First-principles data

Formula & Symmetry & Case & Functional & Result \\
\hline
Sr₂MgMoO₆ & #87 & - & r2SCAN+U & net magnetic moment μ 0.00 μB per atom \\
Ag2CdNiO4 & P2/c & temperature: 600, bands: hse06, carriers: electrons, doping: 19 & AMSET without the carriers' screening of phonons (r2SCAN's bands fitted to HSE06's, with spin-orbit coupling) & thermoelectric power from AMSET for 10¹⁹ electrons/cm³ at 600 K -403 μV K⁻¹; maximum n-type power factor at 600 K (AMSET) 17.3 μW/(cm K²); AMSET power factor at 600 K and optimal electron doping along the most favourable axis 22.3 μW/(cm K²); ratio of the maximum n-type power factor along the best axis to the worst-axis power factor at the same carrier concentration (AMSET, 600 K) 1.6; peak dimensionless figure of merit for electron carriers at 600 K with an assumed phonon thermal conductivity κph 0.71 \\
TiNb₃S₈ & #10 & - & vdW-DF-cx & D_calc 4.35 g cm⁻³; energy relative to the most stable decomposition products 36 meV per atom; DOS(EF) 0.37 per eV per atom \\
PdCu₃Al₈ & #221 & spin-orbit: if heavy & r2SCAN meta-GGA & lowest principal value of ρe-ph at 300 K from r2SCAN with any correction for spin-orbit interaction 6.37 μΩ·cm; resistivity anisotropy ρ_max/ρ_min (r2SCAN, with any spin-orbit correction) 1.00; r2SCAN Ziman electron-phonon resistivity at 77 K, SOC-corrected where applicable 0.67 μΩ·cm; relative increase in electron-phonon resistivity with temperature at 300 K in r²SCAN (spin-orbit correction included, if any) 0.396 % per K; electron Drude lifetime τD at T = 300 K from r2SCAN, with spin–orbit correction if any 15.1 fs; plasma frequency (r2SCAN, with any SOC correction) 7.13 eV \\